We ran r2SCAN meta-GGA on Sc3PTe (P21/m) and found that its lattice constant a is 6.405 Å, its lattice constant b is 3.928 Å and its lattice constant c is 8.695 Å.